DFT results

Q: What does r²SCAN+rVV10 give for the polar Pca2₁ phase of ZrO₂ with 6.25 cat.% Ba and compensating vacancies on 3.12% of O sites (0 GPa, Zr₃₀Ba₂O₆₂ quasirandom supercell, single configuration) (remark: not checked against measurements)?
A: The polycrystalline bulk modulus in the Hill approximation is 178 GPa and the GH is 93 GPa.

Q: What does RPBE//r²SCAN+rVV10 give for the reaction La* + F* + CH3SH(g) → La(SCH3)* + HF(g) at a top La atom (originally bonded to 9 F) on (0001)-oriented LaF₃ surface (1.33 nm² surface cell) (remark: not checked against measurements)?
A: The ΔE of ligand uptake is 0.99 eV.

Task: estimate the PBEsol result for an Auᵢ center in 4H-SiC (P6₃mc, #186) (in the energetically most favorable arrangement on its migration route) (remark: a rival form or path lies close; not checked against measurements).
Answer: P_min (q = -1, EF at VBM), lowest principal value of the elastic dipole tensor Pij (P > 0 for expansion) 23.1 eV, intermediate principal double-force moment of the defect (elastic dipole, positive = expansive), charge -1, Fermi level at the top of the valence band 23.6 eV and elastic dipole tensor, max. principal value (q = -1, EF at VBM, > 0 for expansion) 38.8 eV

Task: estimate the harmonic transition-state theory on RPBE//rev-vdW-DF2 result for the reaction SiHF2* → SiHF* + F* on Si-terminated TaSi2(10-12) (remark: the surface itself rearranges).
Answer: log10 kf(200 °C) in s⁻¹ 9.2, log10 kf(300 °C) in s⁻¹ 9.8, log10 kf(400 °C) in s⁻¹ 10.2 and log10 of the reverse rate constant in s⁻¹ at 300 °C, per site at unit coverages 9.2